First-principles data

When gaseous SeH(vinyl)⁻ (doublet, anion of: hydrido(vinyl)selenium) is calculated with ωB97X-D3(BJ) (remark: the ion is at best metastable), the ZPVE is 1.209 eV, the harmonic wavenumber of the lowest-frequency vibration is 66 1/cm and the highest harmonic vibrational frequency is 3108 1/cm.
When a Zn atom (bonded to 4 O; 3.87 Å from the defect) at an O vacancy holding one H (charge +1; as H on metal; the missing O was bonded to 2 In and 2 Zn; nearest metals Zn at 1.8 Å, Zn at 2.3 Å, In at 2.5 Å, In at 2.6 Å and Zn at 2.8 Å) in a-InZnO (In:Zn = 1:3) is calculated with r²SCAN (remark: not checked against measurements; a learned potential made the glass; without the cell's charged background, about 0.2 eV higher per unit of positive charge; with the core hole its sign may differ), the Zn 1s binding energy shift in the initial-state approximation, relative to the Zn mean in the pristine film is 0.02 eV and the change in the atom's initial-state Zn 1s binding energy on introducing the defect is -0.02 eV.
When rocksalt-structured MgO ((111) film at 0% biaxial strain, space group Fm-3m, pseudocubic axes a ≤ b ≤ c) is calculated with r²SCAN+rVV10 (remark: not checked against measurements), the lattice constant a is 4.187 angstrom, the b-axis length is 4.187 angstrom, the unit-cell dimension c is 4.187 angstrom and the volume per formula unit is 18.35 Å³.
When the reaction O-H* + Hf(MeCp)2Me2 → O-Hf(MeCp)2Me* + CH4 (Hf(MeCp)2Me2 = dimethylbis(methylcyclopentadienyl)hafnium) on a-Al₂O₃ (7.2 OH/nm²) (2.22 nm² surface unit cell) is calculated with r²SCAN+rVV10 (remark: one patch of a glass that a learned potential made; the slab has a lower form), the d_TS(H–C) of the bond formed in the reaction is 1.49 angstrom, the d_TS(Hf–O) of the bond formed in the reaction is 2.15 angstrom, the d_TS(O–H) of the bond cleaved in the reaction is 1.14 angstrom, the d_TS(Hf–C) of the bond cleaved in the reaction is 2.62 angstrom, the lower bound for the imaginary normal-mode frequency of the first-order saddle point is 857 1/cm and the zero-point vibrational energy (ZPVE) correction to the transition-state energy vs separated reactants is 0.00 eV.
When the ligand-exchange pathway from HfF₄ + AlH₃ to HfHF₃ + AlH₂F in the gas phase is calculated with collision-limit rate theory on r²SCAN-D4//ωB97X-D3(BJ) (remark: not checked against measurements; no saddle was found, and the real rate may be far lower; the pair may be trapped as a complex), the upper limit to log₁₀ k at 100 °C (high-pressure limit, k in cm³ molecule⁻¹ s⁻¹) is -12.5, the upper limit to log₁₀ k at 200 °C (high-pressure limit, k in cm³ molecule⁻¹ s⁻¹) is -11.5, the upper limit to log₁₀ k at 300 °C (high-pressure limit, k in cm³ molecule⁻¹ s⁻¹) is -10.9 and the upper limit to log₁₀ k at 400 °C (high-pressure limit, k in cm³ molecule⁻¹ s⁻¹) is -10.5.
We ran HSE06+rVV10 on r²SCAN+rVV10 geometries on one Cu adatom on free-standing monolayer 1H-MoS₂ with a 21.8° pentagon/heptagon tilt grain boundary (S-S bonded) (remark: not checked against measurements; leaving the opening costs more) and found that its penetration barrier through the sheet from the landing site is 0.31 eV.
We ran CCSD(T)//ωB97X-D3(BJ) on the gas-phase dissociative ionization e⁻ + AlH2(NH2) → AlH2⁺ + NH2 + 2 e⁻ (remark: not checked against measurements) and found that its thermochemical reaction threshold ΔE(0 K) is 11.77 eV.
When monoclinic (P21/c) Hf0.5Zr0.5O2 with Ge on 6.25% of the cation sites (clamped to the polar phase's (001) plane at +3% biaxial strain, in its own lowest orientation, one quasi-random Hf15Zr15Ge2O64 cell) is calculated with r²SCAN+rVV10 (remark: not checked against measurements), the computed VBM–CBM gap (counting any defect levels) is 4.14 eV.
When monoclinic (P21/c) HfO2 with Al on 6.25% of the cation sites and compensating vacancies on 1.56% of the O sites (clamped to the polar phase's (111) plane at 0% biaxial strain, in its own lowest orientation, one quasi-random Hf30Al2O63 cell) is calculated with DFT-LDA (remark: not checked against measurements; the monoclinic phase is strongly distorted), the energy relative to the polar orthorhombic Pca2_1 film is 29.9 meV per formula unit.
When the reaction O-H* + MoO2Br2 → O-MoOBr2(OH)* on a-TiO₂ (4.1 OH/nm²) (surface cell area 1.46 nm², p = 10 Pa) is calculated with transition-state theory on rev-vdW-DF2//r²SCAN+rVV10 (remark: this method missed its lab check on sticking probabilities; a higher saddle may lie on the way; an unconfirmed saddle; from a constrained structure, not a true saddle; one patch of a glass that a learned potential made; the product can fall back, so it assumes a further step that takes 1 s; with estimated vibrations), the common logarithm of the net per-site reaction rate in s⁻¹ at 150 °C, competition from other reactions ignored is -3.1, the common logarithm of the net per-site reaction rate in s⁻¹ at 250 °C, competition from other reactions ignored is -5.2, the common logarithm of the net per-site reaction rate in s⁻¹ at 350 °C, competition from other reactions ignored is -6.7 and the common logarithm of the net per-site reaction rate in s⁻¹ at 450 °C, competition from other reactions ignored is -7.8.
When N at the O position neighboring Al at the Hf position in o-HfO₂ [No. 29] (ground-state configuration in each charge state) is calculated with HSE (remark: the supercell may bias an open shell's anisotropy; not checked against measurements), the minimum eigenvalue of the elastic dipole tensor P(q = -1), electron chemical potential at the VBM (positive for a defect that expands the host) is -4.9 eV, the intermediate principal component of the defect elastic dipole in charge state -1, Fermi energy at the valence-band maximum, positive for a defect that expands the host is -2.9 eV and the largest elastic dipole eigenvalue at charge -1, Fermi energy at the valence-band maximum (positive if the lattice expands) is 4.2 eV.
We ran a collision-limit estimate on ωB97M-V//PBE0-D3(BJ) on the gas-phase reaction GaH3(thf) → GaH3 + THF (thf: tetrahydrofuran) (remark: not checked against measurements) and found that its common logarithm of an upper bound on the high-pressure-limit rate constant in s⁻¹ at 200 °C is 9.1, its common logarithm of an upper bound on the high-pressure-limit rate constant in s⁻¹ at 300 °C is 10.4 and its common logarithm of an upper bound on the high-pressure-limit rate constant in s⁻¹ at 400 °C is 11.3.
When the reaction Hf(NMe2)4 → Hf(NMe2)3* + NMe2* (Hf(NMe2)4 = tetrakis(dimethylamido)hafnium) at a full inhibitor layer of butanoic acid (bound by nPrCOOH → C4H7O2* + ½ H2; 6.3 per nm²), less one molecule per cell, on clean Ru(0001) surface (surface cell area 1.57 nm², p = 10 Pa) is calculated with transition-state theory on r²SCAN+rVV10 (remark: not checked against measurements; from a constrained structure, not a true saddle; with estimated vibrations), the log10 of the attempt frequency for reaction from the adsorbed state in s⁻¹ at 250 °C is 8.6 and the log10 of the first-order rate constant for reaction of the adsorbed species, in s⁻¹, at 250 °C is -33.3.
When the etch step (*Si)3CH + HCl(g) → (*Si)2CH2 + *SiCl (HCl breaking the C-Si back bond) on SiC (4H polytype, (0001̄) surface, each top C singly H-terminated) (0.98 nm² supercell) is calculated with RPBE//r²SCAN+rVV10 (remark: not checked against measurements; on the hexagonally stacked one of this polytype's two terraces), the adsorption energy of the pre-reaction complex (negative if exothermic) is 0.06 eV.
We ran RPBE on hydrogen diffusion along the Σ11 (113)[11̄0] symmetric tilt grain boundary in face-centered cubic rhodium (remark: the same calculation in r2SCAN missed its lab check) and found that its excess energy of H on a substitutional site over the most favorable H configuration there is 1.20 eV and its excess energy of H on an interstitial site over the most favorable H configuration there is 0.00 eV.
When the gas-phase dissociation SnBrI2⁺ → SnBrI⁺ + I is calculated with ωB97M-V//ωB97X-D3(BJ) (remark: not checked against measurements), the energy of dissociation at 0 K is 2.03 eV.
When adsorbed Ir cluster of size n = 4 on Ir(111) (best structure from the search, no reaction with the substrate) is calculated with GGA-PBEsol (remark: the same calculation in r2SCAN+rVV10 missed its lab check; a larger cell may hold a lower, longer shape), the average adatom–adatom binding energy per atom of the cluster, isolated-adatom reference (positive = attractive) is 0.78 eV, the dissociation energy for loss of one atom as an isolated adatom is 1.02 eV, the energy per atom relative to the bulk metal is 1.47 eV, the cohesive energy per atom of the adsorbed cluster, including its bonding to the surface, vs. free atoms (positive = bound) is 6.91 eV and the fragmentation energy, N → 2 + 2 atoms, both fragments adsorbed is 1.39 eV.
When an O atom (bonded to 3 Ga; 2.77 Å from the defect) at an O vacancy (charge 0; the missing O was bonded to 1 In and 2 Ga; nearest metals Ga at 1.5 Å, Ga at 1.5 Å, In at 2.3 Å, Ga at 2.7 Å and Ga at 3.5 Å) in amorphous indium gallium zinc oxide with an atomic ratio of In:Ga:Zn = 2:3:1 is calculated with r²SCAN (remark: such values missed their lab check; a learned potential made the glass), the nuclear quadrupole coupling constant C_Q of ¹⁷O is 5.27 MHz and the quadrupole asymmetry parameter η is 0.06.
We ran GGA-PBEsol on Ca-substituted perovskite SrTiO₃ (4 Ca on Sr sites per 8 formula units) (0% equibiaxial strain in the (111) film plane, single quasirandom cell in space group P1, a ≤ b ≤ c in the pseudocubic frame) (remark: not checked against measurements) and found that its lattice constant a is 3.845 angstrom, its b-axis length is 3.853 angstrom, its unit-cell dimension c is 3.889 angstrom and its volume per formula unit is 57.61 Å³.
When an In atom (bonded to 6 O; 3.94 Å from the defect) at interstitial H (charge -1; as H on metal; nearest metals In at 1.9 Å, In at 2.0 Å, Zn at 3.1 Å, Zn at 3.2 Å and In at 3.3 Å) in amorphous indium gallium zinc oxide with an atomic ratio of In:Ga:Zn = 2:1:2 is calculated with r²SCAN (remark: not checked against measurements; a learned potential made the glass; the structure isn't a minimum in HSE06; usually not the lowest form at this charge; without the cell's charged background, about 0.2 eV higher per unit of positive charge; with the core hole its sign may differ), the In 1s binding energy shift in the initial-state approximation, relative to the In mean in the pristine film is 0.41 eV and the change in the atom's initial-state In 1s binding energy on introducing the defect is 0.06 eV.
We ran B2GP-PLYP-D3(BJ)//ωB97X-D3(BJ) on the gas-phase electron-impact dissociative ionization e + WOI → WI⁺ + O + 2e (remark: not checked against measurements) and found that its thermochemical reaction threshold ΔE(0 K) is 15.20 eV.
When Ca_Cu at the unstable stacking fault along the 1/6[112̄] slip path on (111) in Cu [No. 225] is calculated with RPBE on r²SCAN geometries (remark: not checked against measurements), the segregation energy at the site closest to the fault plane (negative = bound) is -0.181 eV.
We ran r²SCAN-D4//ωB97X-D3(BJ) on the electron-induced dipolar dissociation of gaseous SiClBr₂I into Cl⁻ and SiBr₂I⁺ (remark: not checked against measurements) and found that its thermochemical reaction threshold ΔE(0 K) is 8.27 eV.
When the reaction Al(acac)* → Al* + acac* on Mo(110) (acac: acetylacetonate) is calculated with rev-vdW-DF2 (remark: DFT didn't follow the whole path), the r(Al···O) of the scissile bond in the transition structure is 2.75 angstrom, the imaginary frequency of the transition state (magnitude, rigid slab) is 97 1/cm, the Bader charge on the adsorbate in the transition state (net) is -1.20 e and the ΔZPE‡ (forward) is 0.01 eV.
We ran rev-vdW-DF2 on the reaction H2O* + O* → 2 OH* on Si-terminated C54-TiSi2(111) (remark: not checked against measurements) and found that its reaction energy relative to isolated adsorbed species, without coadsorbate interactions is -0.25 eV.
We ran LC-ωPBE-D3(BJ)/SMD//B3LYP-D4 with no outer waters on the aqueous equilibrium [Si(OH)4] + C6H6O2 ⇌ [Si(C6H5O2)(OH)3] + H2O (ligand, in any protonation state: catecholate) (remark: not checked against measurements, and ωB97M-V/SMD's mean absolute error on binding constants is 8.1 log units) and found that its log K_eq at 25 °C is -3.1.
We ran HSE06 on r²SCAN geometries on an O atom (bonded to 3 In and 1 Zn at 2.11 to 2.45 Å) in amorphous In-Zn oxide (In:Zn = 1:1) (defect-free, quenched sample 2) (remark: such values missed their lab check; a learned potential made the glass; the sign means little, as η is near 1) and found that its nuclear quadrupole coupling constant C_Q of ¹⁷O is 3.55 MHz.
When the short-circuited Pt/PbTiO₃/Pt heterostructure (tetragonal P4mm film, all layers (001)-oriented) (21 cation planes thick, ending in TiO2, fcc Pt strained to fit the film, abrupt single-domain model) is calculated with HSE06 band edges on the r²SCAN+rVV10 line-up (remark: this method missed its lab check), the φ_Bn at the interface where P points from the electrode into the film is 1.36 eV, the electron barrier Φ_e at the interface with positive bound polarization charge is 0.90 eV, the hole injection barrier at the electrode from which the polarization points away is 1.57 eV and the p-type Schottky barrier with polarisation pointing towards the interface is 2.03 eV.
When Sc-substituted polar orthorhombic Hf₀.₅Zr₀.₅O₂ with Sc on 6.25% of cation sites and 1.56% of the O sites vacant to compensate it ((001) film, ε_xx = ε_yy = +3%, single SQS cell (Hf₁₅Zr₁₅Sc₂O₆₃)) is calculated with r²SCAN+rVV10, the volume per cation is 34.97 Å³, the mean anion polar displacement (fluorite reference) is 0.235 angstrom and the average in-plane stress (positive = tensile, negative = compressive) is 11.3 GPa.
When the reaction Ti(N(CH3)2)* → Ti(CH3NCH2)* + H* on Al-terminated Al3Ti(110) is calculated with harmonic transition-state theory on r²SCAN+rVV10//rev-vdW-DF2 (remark: the same calculation in rev-vdW-DF2 missed its lab check on barriers; the barrier may be too low, as DFT didn't follow the whole path), the 300 °C reverse rate constant per site at unit coverages, log10(k/s⁻¹) is 7.0.
We ran harmonic transition-state theory on optB88-vdW//rev-vdW-DF2 on the carbon-depositing step CCCC* → CCC* + C* on silicon-terminated NbSi₂(101̄2) (remark: the same calculation in rev-vdW-DF2 missed its lab check on barriers; the surface itself rearranges; a lower minimum than the products' lies just after the saddle) and found that its 300 °C reverse rate constant per site at unit coverages, log10(k/s⁻¹) is 2.8.
We ran r²SCAN+rVV10 on the etch step (*Ge)2(*GeH)GeH + HCl(g) → (*Ge)2(*GeH)GeCl + H2(g) (HCl replacing H) on H-terminated Ge(100)-(2×1) (one H per dimer atom) (1.28 nm² supercell) (remark: not checked against measurements) and found that its adsorption energy of the pre-reaction complex (negative if exothermic) is -0.20 eV, its ΔE_rxn with reactants and products at infinite separation is -0.70 eV, its final-state energy relative to the separated reactants (products still adsorbed) is -0.74 eV and its desorption energy of the gas-phase product is 0.04 eV.